Calculated properties

r2SCAN gives FeAlGa (space group Fdd2) a mean separation ⟨d⟩ between gallium and its 10 closest neighbors of 2.572 Å.